Formula & Symmetry & Theory & Energy relative to the R3m structure [meV/atom] \\
\hline
CdZnTe$_2$ & #122 & PBEsol & -16.30 \\